crystal, symmetry, system, theory, remark, result
Au, Im-3m, "(111) surface, 4.8 Å film", DFT (PBE), -, ⟨d_NN⟩ 2.763 Å; film thickness measured between the outermost atomic centers 2.845 Å; minimum atomic pair distance r_min 2.693 Å
monoclinic ordered Sb₂Se₀.₅Te₂.₅, "Cm, #8", "two-dimensional structure, 1 ML", PBE0@PBE, doubtful, CBM depth below vacuum 3.92 eV